| compound | symmetry | functional | remark | ΔE_mix vs. Ima2 Ca2Al2O5 and Ima2 Sr2Al2O5 [meV/atom] |
|---|---|---|---|---|
| ordered Sr1.5Ca0.5Al2O5 | P1 | r2SCAN | doubtful: the cell and its end members may not have kept one structure | 2.975 |